Crystal & Symmetry & System & Method & Result \\
\hline
Zr$_4$GeC$_2$P & P$\bar{6}$m2, hexagonal & - & HISS & calculated band gap 0.0 eV \\
AgLaF$_4$ & P4/mmm, tetragonal & - & PBEsol & electron effective mass 0.56 m_e \\
Ir$_2$CoNi & C2/m, monoclinic & -0.75% strain applied along the [100] axis & r2SCAN & calculated band gap 0.0 eV \\
In$_4$Te$_3$ & R$\bar{3}$m, rhombohedral & at the lattice parameters of Bi$_4$Te$_3$ & PET-OMAD-S (machine-learned potential) & lowest optical phonon at the zone centre (negative if imaginary) 27.99 cm⁻¹ \\